Computed values

## monoclinic ordered NbAs0.25P0.75 in Cm, (001)-plane biaxial strain: +3%
DFT (LDA) results
average volume per atom: 16.2 Å³ per atom

## Ge3Si5 in P3m1
DFT (LDA) results
average volume per atom: 20.3 Å³ per atom

## cubic MoC (molybdenum carbide) in F-43m
PET-OMat-S (machine-learned potential) results
average volume per atom: 12.8 Å³ per atom

## tetragonal As2In6P3Sb in P-4m2, under 6 GPa
PET-OMAD-S (machine-learned potential) results
average volume per atom: 25.4 Å³ per atom